DFT results

| crystal | space group | functional | remark | highest zone-center phonon frequency [cm⁻¹] |
|---|---|---|---|---|
| Tc5Si3 | I4/mcm | r2SCAN | without LO-TO splitting | 535 |
| Ba2AsP | Cm | r2SCAN+rVV10 | without LO-TO splitting | 323 |
| MnGe2O6 | P42/mnm | r2SCAN+U | without LO-TO splitting | 830 |
| MgCl2·H2O | Pnma | r2SCAN+rVV10 | without LO-TO splitting | 3660 |
| Cs3LiF4 | C2/m | r2SCAN | without LO-TO splitting | 553 |
| Sc4SbN3 | P63/mmc | r2SCAN | without LO-TO splitting | 562 |
| Ba2GeSe4 | P21/m | r2SCAN+rVV10 | without LO-TO splitting | 291 |
| AgAl5Te8 | P-42m | r2SCAN+rVV10 | without LO-TO splitting | 366 |